DFT results

Task: estimate the hybrid DFT (HSE06) result for B replacing Si neighboring a Si-on-N antisite in β-trisilicon tetranitride (3-coordinate N site, mean N–Si bond length 1.73 Å, spin-only moments 0 μB (charge 0) and 1 μB (charge -1)) (remark: the same atoms are lower as another defect; one charge is never the lowest (negative U); such values missed their lab check).
Answer: emission width at 0 K (hole capture at charge -1) 0.45 eV

Task: estimate the DFT (r2SCAN) result for C replacing O neighboring P replacing Si in low quartz (silicon(IV) oxide) (total magnetic moment 2 μB for q = +1 and 1 μB for q = 0) (remark: such values missed their lab check).
Answer: emission width at 0 K (electron capture at charge +1) 0.72 eV and emission width at 0 K (hole capture at charge 0) 0.68 eV

Q: What does hybrid DFT (HSE06) give for Au on Si's site next to Ge on Si's site in diamond cubic Si (space group Fd-3m) (net spin 2 μB at charge +1 and 3 μB at charge 0) (remark: the spin is unsure; such values missed their lab check)?
A: The emission width at 0 K (electron capture at charge +1) is 0.10 eV and the emission width at 0 K (hole capture at charge 0) is 0.10 eV.

Q: What does hybrid DFT (HSE06) give for Re replacing Al in aluminium nitride (net spin moment: 4 μB for charge 0, 5 μB for charge -1, metastable defect configuration for charge 0) (remark: such values missed their lab check)?
A: The emission width at 0 K (electron capture at charge 0) is 0.46 eV and the emission width at 0 K (hole capture at charge -1) is 0.46 eV.

Q: What does hybrid DFT (HSE06) give for C replacing O in A-lanthanum sesquioxide (net spin moment: 0 μB for charge +4, 1 μB for charge +3, metastable defect configuration for charge +4) (remark: one charge is never the lowest (negative U); such values missed their lab check)?
A: The emission width at 0 K (electron capture at charge +4) is 0.49 eV.

Task: estimate the hybrid DFT (HSE06) result for N replacing O in alpha-aluminum(III) oxide (total magnetic moment 1 μB for q = 0 and 0 μB for q = -1) (remark: such values missed their lab check).
Answer: emission width at 0 K (electron capture at charge 0) 0.80 eV and emission width at 0 K (hole capture at charge -1) 0.78 eV

Q: What does DD-r2SCAN give for Ta replacing Hf neighboring H at an interstitial site in hafnium zirconate (space group Pc) (net spin moment: 0 μB for charge 0, 1 μB for charge -1, metastable defect configuration for charge -1) (remark: the host also self-traps holes; such values missed their lab check)?
A: The emission width at 0 K (hole capture at charge -1) is 0.55 eV.

Q: What does hybrid DFT (HSE06) give for Mg replacing Si neighboring a missing Si atom in 4H-carborundum (both on k sites of Si, spin moment 0 μB in charge state 0 and 1 μB in charge state -1, metastable in charge state -1) (remark: the same atoms are lower as another defect; the spin is unsure; may be a broken-symmetry spin state; such values missed their lab check)?
A: The emission width at 0 K (electron capture at charge 0) is 0.34 eV and the emission width at 0 K (hole capture at charge -1) is 0.40 eV.

Q: What does DFT (r2SCAN) give for an As-on-Ga antisite neighboring H at an interstitial site in gallium monoarsenide (total magnetic moment 1 μB for q = 0 and 0 μB for q = -1) (remark: one charge is never the lowest (negative U); such values missed their lab check)?
A: The emission width at 0 K (hole capture at charge -1) is 0.11 eV.

Task: estimate the hybrid DFT (HSE06) result for N replacing O in cubic yttrium sesquioxide (total magnetic moment 2 μB for q = +3 and 1 μB for q = +2) (remark: it has rearranged away from the named sites; one charge is never the lowest (negative U); such values missed their lab check).
Answer: emission width at 0 K (electron capture at charge +3) 0.57 eV

Q: What does HISS give for a lattice vacancy neighboring H at an interstitial site in cubic diamond (carbon) (total magnetic moment 1 μB for q = 0 and 2 μB for q = -1) (remark: may be a broken-symmetry spin state; such values missed their lab check)?
A: The emission width at 0 K (electron capture at charge 0) is 0.24 eV and the emission width at 0 K (hole capture at charge -1) is 0.26 eV.

Task: estimate the DFT (r2SCAN) result for S on O's site next to interstitial H in monoclinic HfO2 (space group P21/c) (on the O site with 3 Hf neighbours at a mean 2.08 Å, net spin 0 μB at charge +1 and 1 μB at charge 0) (remark: one charge is never the lowest (negative U); the host also self-traps holes; such values missed their lab check).
Answer: emission width at 0 K (hole capture at charge 0) 0.51 eV

Task: estimate the DD-r2SCAN result for F on O's site in monoclinic ZrO2 (space group P21/c) (on the O site with 3 Zr neighbours at a mean 2.09 Å, net spin 0 μB at charge +1 and 1 μB at charge 0) (remark: the host also self-traps holes; such values missed their lab check).
Answer: emission width at 0 K (hole capture at charge 0) 0.57 eV

Q: What does DFT (r2SCAN) give for P replacing N neighboring F at an interstitial site in gallium mononitride (net spin moment: 1 μB for charge +2, 0 μB for charge +1, metastable defect configuration for charge +1) (remark: it has rearranged away from the named sites; one charge is never the lowest (negative U); such values missed their lab check)?
A: The emission width at 0 K (electron capture at charge +2) is 0.33 eV.

Q: What does hybrid DFT (HSE06) give for Tc on Ti's site in rutile TiO2 (space group P42/mnm) (net spin 3 μB at charge 0 and 2 μB at charge -1) (remark: depends on the cell's size; the host also self-traps holes; such values missed their lab check)?
A: The emission width at 0 K (hole capture at charge -1) is 0.50 eV.

Q: What does DD-r2SCAN give for a missing Ga atom neighboring H at an interstitial site in beta-gallium sesquioxide (Ga sublattice position coordinated by 4 O atoms, mean separation 1.84 Å, total spin magnetization 2 μB (charge state 0), 1 μB (charge state -1), metastable state of the 0 defect) (remark: one charge is never the lowest (negative U); the spin is unsure; such values missed their lab check)?
A: The emission width at 0 K (electron capture at charge 0) is 0.66 eV.